First-principles data

Si2H6 on clean Cu(111), coverage 1.14 per nm², reacted: split into 2 × SiH3 (on Cu), 1 Si-Si bond opened / RPBE (remark: the same calculation in r2SCAN+rVV10 missed its lab check; other products may be lower) / reactive adsorption energy from the gas (negative if exothermic) -0.27 eV
amorphous GaZnO_x (Ga/Zn = 5/1), Ga atom (neighbours O at 1.82, 1.84 and 1.86 Å; nearest metal Ga at 2.77 Å; 1.89 Å from the defect) at an O vacancy (charge +1; the missing O was bonded to 2 Ga and 1 Zn; nearest metals Ga at 1.9 Å, Ga at 1.9 Å, Zn at 2.6 Å, Ga at 3.1 Å and Ga at 3.3 Å) / DFT (r2SCAN) (remark: not checked against measurements; a learned potential made the glass; this method's Ga and In couplings were 30 to 70% too small in two measured radicals; the isotropic part lacks core polarization; this form is never the stable one in HSE06) / isotropic hyperfine parameter for ⁶⁹Ga 773 MHz / principal ⁶⁹Ga hyperfine coupling constant of smallest magnitude 714 MHz / ⁶⁹Ga hyperfine principal value (intermediate in magnitude) 719 MHz / gallium-69 principal hyperfine parameter A of largest magnitude 885 MHz
dehydrated amorphous SiO2 with 1.4 free OH groups per nm² and strained, exposed Si atoms, reaction O-H* + PCl3 → O-PCl2* + HCl, supercell area of 1.45 nm² / r2SCAN+rVV10 (remark: one patch of a glass that a learned potential made; the slab has a lower form) / dTS(H–Cl) of the bond formed in the reaction 2.14 Å / dTS(P–O) of the bond formed in the reaction 2.22 Å / O–H separation at the saddle point for the bond that breaks 0.98 Å / P–Cl separation at the saddle point for the bond that breaks 2.33 Å / lower limit of the transition-state imaginary frequency 86 cm-1
dissociation of adsorbed HCOOH into adsorbed HCOO and H on Ru(0001) at an EtCp precoverage of 1.3 nm⁻², A = 1.59 nm² / harmonic transition-state theory on optB88-vdW//rev-vdW-DF2 (remark: the same calculation in rev-vdW-DF2 missed its lab check on clean surfaces' barriers; any barrier to entering the layer is left out) / log10 of the reactive sticking coefficient at 300 °C, neglecting site blocking by the layer 0.0
t-phase (P42/nmc) Hf0.5Zr0.5O2 with Al and Sc dopants on 3.12% and 3.12% of the cation sites and compensating vacancies on 1.56% of the O sublattice, zero pressure, one Hf15Zr15AlScO63 SQS / r2SCAN+rVV10 (remark: the tetragonal cell is distorted, and is tetragonal only on average) / CN_eff(Sc) 6.6 / average first-shell bond length of Sc 2.161 Å / CN_eff(O) 3.3 / average first-shell bond length of O 2.126 Å
gas-phase reaction MoO2Br2 + SiH(NH2)3 → MoH(O)(OSi(NH2)3)Br2, second reactant: a molecular model of a hydride on nitride; surface modeled: silicon nitride / PBE0-D3(BJ)//ωB97X-D3(BJ) (ωB97X-V for some structures) (remark: not checked against measurements; another of the model's groups binds in the highest saddle, which may lie too low) / ΔH‡ (298 K, singlet path, vs. separated reactants) 9.3 kJ mol⁻¹
O-vacancy defect in a sandwich of W(110), amorphous HfO2 and W(110), interface #1, 4.1 Å from the electrode's outermost atomic layer, in amorphous HfO2, CN = 4 (Hf), 8.8×10¹³/cm² / hybrid DFT (HSE06) (remark: one site in one model; includes a wider rearrangement of the stack; only its sign was checked against measurements) / change in n-type Schottky barrier height, ΔSBH_n (positive with rising EWF) -0.26 eV
nickel monoaluminide (Pm-3m), hafnium diffusing by the vacancy mechanism, substitutional on the Al site, paired with V_Al / DFT (r2SCAN) / Bader atomic charge of hafnium in the transition-state configuration 1.52 e / magnetic moment of Hf at the transition state 0.0 Bohr magnetons / relaxation volume ΔV_rel at the transition state 8.8 Å^3 / d_min(Hf-Ni) at the TS 2.51 Å / d_min(Hf-Al) at the TS 2.87 Å
gaseous MoH2CpI / ωB97M-V//ωB97X-D3(BJ) / triplet energy relative to the singlet state 25.6 kJ mol⁻¹
Mo(CH3)Cl2 adsorbed on Mo(110) / rev-vdW-DF2 (remark: some starts fell apart, so it may be short-lived) / longest molybdenum-chlorine bond length in the adsorbate 2.56 Å
gaseous CF3O, name: trifluoromethoxy radical / ωB97M-V without VV10//ωB97X-D3(BJ) (remark: not checked against measurements) / mean static electronic polarizability volume α′ 3.25 Å^3
Ag5RbSe3 (P4/nbm), crystal structure from r2SCAN / DFT (PBEsol) (remark: its Fermi surface is small, so slight doping could change this greatly) / ρ₀λ product along a (constant mean free path approximation) 119 ×10⁻¹⁶ Ω m² / (ρ₀λ)_c, constant mean free path 453 ×10⁻¹⁶ Ω m² / resistivity scaling figure of merit ρλ (constant-λ approximation, from orientation-averaged σ) 158 ×10⁻¹⁶ Ω m²
Pca2₁ Hf0.5Zr0.5O2 with Al on 3.12% and Ta on 3.12% of the cation sites, mechanically free, single SQS configuration Hf15Zr15AlTaO64, uniform polarization flip, spacer layers turn polar and polar layers turn into spacers / r2SCAN+rVV10 (remark: not checked against measurements) / reaction energy of polarization switching, E_final − E_initial, without dopant rearrangement -1.6 meV per formula unit / ferroelectric polarization Ps along c, half of the total reversal 2P_s 51.2 μC cm⁻²
clean tungsten (110) surface, reaction HfCp2Cl2 → Hf(C5H5)2Cl* + Cl* (HfCp2Cl2 = dichlorobis(cyclopentadienyl)hafnium) at a full inhibitor layer of acetylacetone (enol) (bound by Hacac → C5H7O2* + ½ H2; 2.7 per nm²), supercell area of 1.48 nm² / optB88-vdW//r2SCAN+rVV10 (remark: not checked against measurements; a product has no bond to the surface, and might desorb; other bonds change too; the inhibitors move aside, over an unknown barrier) / reaction energy to the adsorbed products, relative to the separated reactants -0.05 eV
hydroxylated α-Al2O3(0001) surface with 15.3 bridging OH groups per nm², Zr atom (in C4H12N2Zr; bonded to 2 N, and to 3 O of the surface) of the adsorbed product of the step O-H* + O-Zr(NMe2)3* → (O)2Zr(NMe2)2* + HNMe2 (earlier: Zr(NMe2)4 binds at O-H and loses NMe2 as HNMe2), surface coverage 0.73 nm⁻² / r2SCAN on r2SCAN+rVV10 geometries (remark: the product may have lower forms) / Q_Bader of Zr (ground state) 2.53 e / net Bader charge of the core-ionized zirconium atom, core-hole charge included 2.52 e / ΔN_Bader of the adsorbate (core-hole state minus ground state, overestimates charge transfer) 0.49
a-InGaZnO4 functionalized with OH at 6.9 groups/nm², F atom (bonded to C; one of 6 alike) of intact adsorbed hexafluoroacetylacetone (enol), surface coverage 0.86 nm⁻² / r2SCAN ΔSCF on r2SCAN+rVV10 geometries (remark: not checked against measurements; one small patch, and a learned potential made the glass; the surface is metastable, as it has a lower form; at best metastable, as a reacted form is lower; a bond of the surface opens) / F 1s binding energy shift relative to F bonded to C in gas-phase hexafluoroacetylacetone (1.35 Å from its heavy neighbor) -1.28 eV / initial-state part of the F 1s shift (relative to F bonded to C in gaseous Hhfac, 1.35 Å from its heavy neighbour) -0.49 eV / final-state (screening) part of the F 1s shift (relative to F bonded to C in gaseous Hhfac, 1.35 Å from its heavy neighbour) -0.79 eV
wurtzite AlN co-doped with Zn (12.5% of cation sites) and W (4.17% of cation sites), zero stress, single Al40Zn6W2N48 SQS, monodomain state / r2SCAN+rVV10 (remark: this method missed its lab check) / piezoelectric charge constant d33 6.6 pm/V / piezoelectric charge constant d31 -2.6 pm/V / piezoelectric charge constant d15 -2.8 pm/V / effective piezoelectric coefficient d33,f of a clamped film along c 4.83 pm/V
β-carborundum, Na_{C} / DD-RSH-CAM (remark: this charge state isn't settled) / Na–Si nearest-neighbour bond length for charge 0 2.35 Å / off-centre displacement of the Na atom at charge 0 0.95 Å
gaseous SiMeF2, name: difluoro(methyl)silicon / r2SCAN-D4//ωB97X-D3(BJ) (remark: this method's mean absolute error is over its lab check's limit) / electron affinity (adiabatic) 1.39 eV
an O vacancy in amorphous In-Ga-Zn oxide (In:Ga:Zn = 4:2:3), mean over sites / DD-PBE0 + transition-state theory with r2SCAN prefactors (remark: a learned potential made the glass; not checked against measurements) / base-10 logarithm of the transition-state-theory rate (per second) for the lowest-barrier vacancy hop, q = +2, 100 °C 5.0 / base-10 logarithm of the transition-state-theory rate (per second) for the lowest-barrier vacancy hop, q = +2, 250 °C 7.3 / base-10 logarithm of the transition-state-theory rate (per second) for the lowest-barrier vacancy hop, q = +2, 400 °C 8.6
N2(ads) on β-Si3N4(0001), surface termination 6.0 OH/nm² + 6.0 NH/nm², undissociated, 0.67 molecules/nm² / r2SCAN+rVV10 (remark: the surface is metastable, as it has a lower form) / deformation energy of the substrate 0.00 eV / E(adsorbate in adsorbed geometry) − E(relaxed free adsorbate) 0.00 eV / ΔE_int of the deformed adsorbate and slab -0.16 eV / ΔEc,nl on adsorption (nonlocal dispersion term) -0.10 eV / adsorption ΔZPE 0.02 eV / maximum adsorbate vibrational wavenumber (harmonic approximation) 2428 cm-1
hydroxylated wurtzite ZnO(10-10), with 3.0 terminal OH, 3.0 bridging OH and 3.0 H2O per nm², reaction O-H* + Hf(NEtMe)4 → O-Hf(NEtMe)3* + HNEtMe (first ligand exchange), 1.34 nm² cell / rev-vdW-DF2//r2SCAN+rVV10 (remark: not checked against measurements) / E_ads of the unreacted molecule (negative = bound) -1.10 eV / overall reaction energy, from separated reactants to separated products -1.52 eV / energy of reaction from isolated reactants to isolated products, at the best site identified -1.58 eV / ΔE_rxn from the separated reactants to the adsorbed products, prior to desorption -1.28 eV
an N dangling bond (backed by two Si) with added H near the interface of SiO2 on Si3N4, 6.0 Å into the amorphous Si3N4 from interface 2 / HISS (remark: one site in one model; a lower structure may be missing; not checked against measurements) / binding energy of H relative to a free H atom (positive if bound), charge state 0 before and after binding 5.02 eV / energy gain on capture of a free H atom (positive if bound), Fermi level at the a-Si3N4 valence band maximum 4.51 eV / binding energy Eb referenced to an isolated H atom, positive for a bound state, for the Fermi level at the middle of the amorphous Si3N4 band gap 4.28 eV / Eb(H) at EF = EC of a-Si3N4 (vs. free H atom, Eb > 0 means bound) 1.65 eV
[Hf(NH2O)(OH)(H2O)5]²⁺ dissolved in water, distorted dodecahedral, singlet, ligand bound by 1 O on N and 1 amine N; ligand, in any protonation state: hydroxylamine / B3LYP-D4/C-PCM with no outer waters / oxygen–hydrogen bond length for the most positive hydrogen 0.972 Å / ZPE 440.1 kJ mol⁻¹ / CN_Hf 8